Computed values

compound; symmetry; system; functional; result
monoclinic Ba₂BiSbO₆(001) surface; -; top layer half a layer of Bi, then O; r2SCAN; "empty surface states below conduction bottom 0.15 eV; tensile surface stress averaged over directions 1.1 N/m"
MgBeO₂; Pna2₁, no. 33; Be-on-Mg antisite, in the growth that favours it most; r2SCAN with HSE06 band edges; formation energy with Fermi level in mid gap 0.29 eV